Bi replacing Te (Bi$_\text{Te}$) in a sheet of TeSe$_2$ (1 in 12) was studied in GGA-PBEsol, where its total spin magnetic moment of the cell equals 1 Bohr magnetons and its maximum local spin moment equals 0.397 Bohr magnetons.

Mn at a substitutional site (Mn$_\text{Ge}$) (site 1 of 2) in ST12 germanium (1 in 48) was studied in GAM, where its total spin magnetic moment of the cell equals 2.999 Bohr magnetons and its maximum local spin moment equals 3.789 Bohr magnetons.

Within r2SCAN+rVV10, Sb replacing Sn (Sb$_\text{Sn}$) in Sr$_2$SnF$_8$ (C2/m, No. 12) (1 in 4) is found to have a total spin magnetic moment of the cell of 1 Bohr magnetons and a maximum local spin moment of 0.223 Bohr magnetons.

Within optPBE-vdW, O replacing N (O$_\text{N}$) in H$_4$MnAs$_3$NS$_6$ (R3, No. 146) (1 in 4) is found to have a total spin magnetic moment of the cell of 19 Bohr magnetons and a maximum local spin moment of 4.182 Bohr magnetons.

Within r2SCAN+D3(BJ)-ATM, Hg replacing Li (Hg$_\text{Li}$) in LiVN$_2$ (I$\bar{4}$2d, No. 122) (1 in 8) (remark: doubtful: the moment doesn't fit the electron count, so bands are partly filled on this k-mesh) is found to have a total spin magnetic moment of the cell of 0.778 Bohr magnetons and a maximum local spin moment of 0.151 Bohr magnetons.

Within r²SCAN, Cu substituting for V in α-V2O5 (Pmmn) (1 in 8) is found to have a total spin magnetic moment of the cell of 1.999 Bohr magnetons and a maximum local spin moment of 1.184 Bohr magnetons.

Cr substituting for Mg in MgAl2O4 (I41/amd) (1 in 4) was studied in r²SCAN, where its total spin magnetic moment of the cell equals 4 Bohr magnetons and its maximum local spin moment equals 3.660 Bohr magnetons.

Within r²SCAN, V substituting for Si (site 4 of 4) in SiO2 (C2) (5% V) is found to have a total spin magnetic moment of the cell of 1 Bohr magnetons and a maximum local spin moment of 0.787 Bohr magnetons.

Within LDA, neutral antisite Ga on the P sublattice (Ga$_\text{P}$) (site 6 of 6) in Ga$_2$Al$_2$P$_3$As (P1, No. 1) (32-atom cell) (remark: doubtful: the moment doesn't fit the electron count, so bands are partly filled on this k-mesh) is found to have a total spin magnetic moment of the cell of 0.938 Bohr magnetons and a maximum local spin moment of 0.249 Bohr magnetons.

Ga-site Ru (Ru_Ga) in ordered In0.25Ga0.25Al0.5P (Pmm2) (1 in 4) was studied in r2SCAN+rVV10, where its total spin magnetic moment of the cell equals 1 Bohr magnetons and its maximum local spin moment equals 0.426 Bohr magnetons.

Within GGA-PBEsol, Ru replacing Nb (Ru$_\text{Nb}$) (6-fold site) in hexagonal perovskite Ba$_5$Nb$_4$O$_{15}$ (1 in 4) is found to have a total spin magnetic moment of the cell of 3 Bohr magnetons and a maximum local spin moment of 1.528 Bohr magnetons.

Within GGA-PBEsol, Ti replacing Ga (Ti$_\text{Ga}$) in wurtzite gallium(III) nitride (1 in 24) (remark: doubtful: the k-mesh, or the interpolation on it, may be too coarse) is found to have a total spin magnetic moment of the cell of 0.481 Bohr magnetons and a maximum local spin moment of 0.340 Bohr magnetons.

Within r2SCAN+rVV10, a neutral O monovacancy (v$_\text{O}$) (site 4 of 4) in Na$_2$SVO$_4$F$_3$ (P$\bar{1}$, No. 2) (44-atom cell) is found to have a total spin magnetic moment of the cell of 8 Bohr magnetons and a maximum local spin moment of 1.632 Bohr magnetons.

A neutral Cl monovacancy (V$_\text{Cl}$) (2-fold site) in Cs$_2$AgCl$_7$ (C2/m, No. 12) (30-atom cell) was studied in r2SCAN+D3(BJ), where its total spin magnetic moment of the cell equals 1 Bohr magnetons and its maximum local spin moment equals 0.266 Bohr magnetons.

Within LDA, P replacing O (P$_\text{O}$) (site 4 of 10) in BaTa$_6$O$_{16}$ (Amm2, No. 38) (1 in 32) is found to have a total spin magnetic moment of the cell of 1 Bohr magnetons and a maximum local spin moment of 0.642 Bohr magnetons.

Ga replacing Li (Ga$_\text{Li}$) in ferroelectric LN (1 in 8) was studied in BEEF-vdW (remark: doubtful: the cell isn't fully relaxed), where its total spin magnetic moment of the cell equals 1.408 Bohr magnetons and its maximum local spin moment equals 0.293 Bohr magnetons.

Cd replacing Lu (Cd$_\text{Lu}$) in M-type lutetium tantalate (1 in 4) was studied in r²SCAN, where its total spin magnetic moment of the cell equals 0.992 Bohr magnetons and its maximum local spin moment equals 0.108 Bohr magnetons.

Ge substituting for N (next to 3 Al and 1 In) in InAl4N5 (I-4) (1 in 20) was studied in r²SCAN, where its total spin magnetic moment of the cell equals 1 Bohr magnetons and its maximum local spin moment equals 0.232 Bohr magnetons.

Neutral antisite Co on the Fe sublattice (Co$_\text{Fe}$) (site 3 of 3) in Fe$_3$Co (I4/mmm, No. 139) (32-atom cell) was studied in HSE, where its total spin magnetic moment of the cell equals 82.48 Bohr magnetons and its maximum local spin moment equals 3.138 Bohr magnetons.

Lu replacing Hf (Lu$_\text{Hf}$) (site 2 of 2) in Sr$_3$CaHf$_4$O$_{12}$ (Pm, No. 6) (1 in 8) was studied in AK13, where its total spin magnetic moment of the cell equals 1 Bohr magnetons and its maximum local spin moment equals 0.119 Bohr magnetons.

Li replacing Mg (Li$_\text{Mg}$) in magnesium oxalate (MgC$_2$O$_4$) (P2$_1$/c, No. 14) (1 in 4) was studied in SCAN+rVV10, where its total spin magnetic moment of the cell equals 0.999 Bohr magnetons and its maximum local spin moment equals 0.123 Bohr magnetons.

Ir replacing Pt (Ir$_\text{Pt}$) (site 1 of 3) in platinum monosulfide (PtS) (P4$_2$/m, No. 84) (1 in 16) was studied in vdW-DF2 (remark: doubtful: the moment doesn't fit the electron count, so bands are partly filled on this k-mesh), where its total spin magnetic moment of the cell equals 0.790 Bohr magnetons and its maximum local spin moment equals 0.450 Bohr magnetons.

Sb replacing Mg (Sb$_\text{Mg}$) in MgSc$_2$MoO$_6$ (R3, No. 146) (1 in 4) was studied in r2SCAN+D3(BJ)-ATM, where its total spin magnetic moment of the cell equals 9 Bohr magnetons and its maximum local spin moment equals 1.710 Bohr magnetons.

Within r²SCAN, S replacing Br (S$_\text{Br}$) in CsScCdBr$_6$ (P312, No. 149) (1 in 18) is found to have a total spin magnetic moment of the cell of 1 Bohr magnetons and a maximum local spin moment of 0.683 Bohr magnetons.